Calculations on a surface Zn atom (bonded to 4 O; 1.3 Å below the adsorbate-free surface's top heavy atom) beside intact adsorbed SiMe3(NMe2) on hydroxylated wurtzite ZnO(0001), with 5.6 bridging OH per nm² (coverage 0.92 per nm²) with r²SCAN ΔSCF on r²SCAN+rVV10 geometries (remark: its lab check passed, but had no case like this; the slab has an unscreened polarization field; a bond of the surface opens) yield a final-state (screening) part of the Zn 2p3/2 shift (relative to the substrate's own line) of 0.16 eV.